DFT results

- PdMg₃ in No. 194, (11-20) surface, 11.5 Å thick: SevenNet-0 (machine-learned potential) surface energy σ 0.65 J/m^2
- ordered AlSb₀.₅P₀.₅ in No. 115: r2SCAN+D4 computed band-gap energy 0.96 eV
- Zn₄AgPd₅ in No. 123, (110) surface, 8.2 Å thick: r2SCAN electron work function 4.54 eV
- Hf₅Sc₃N₈ in No. 166, neutral V_Hf (site 2 of 3), pure-element reservoirs, 32-atom supercell: r2SCAN+SOC (remark: doubtful: it includes the strain energy of another functional's geometry) defect formation energy 2.66 eV
- Ni₃PtCo in No. 107, (110) surface, 3.6 Å thick: HSE06 magnetic moment per atom 1.09 μ_B/atom
- Ru₂BaGe₂ in No. 70: PET-OMat-S (machine-learned potential) volume 22.1 A^3/atom
- BaI₂O₆ in No. 15: HSE06 computed maximum gap around the Fermi energy 5.099 eV, computed E_gap (HOMO-LUMO) 5.099 eV
- Hf₂CSb in No. 166: PBEsol lowest optical-branch frequency at the BZ center (negative for an imaginary mode) 89.15 cm-1
- Ti4CrPd3 in P4/mmm, (110) surface, 8.3 Å film: PBEsol mean NN distance 2.593 Å, slab thickness d between the centres of the outermost atoms 6.509 Å, minimum distance between any two atoms 2.458 Å
- Mg8SiGe3 in Pm-3m, neutral Ge vacancy, 24-atom cell: HSE06 (remark: doubtful: a hybrid seldom loses a moment, so this one has probably kept a false state from its start) computed E_gap (HOMO-LUMO) 0.000 eV, M_tot per cell 0.000 μ_B, maximum site-projected spin moment 0.000 μ_B
- InLaSr in No. 194, (11-20) surface, 11.2 Å thick: HSE06 (remark: doubtful: it includes the strain energy of another functional's geometry) surface energy σ 0.82 J/m^2
- Rb2CaBr4 in C2/m, S substituting for Br (next to 2 Ca), 1 in 20: HSE06 (remark: doubtful: two programs disagree under PBEsol) maximum site-projected spin moment 0.764 μ_B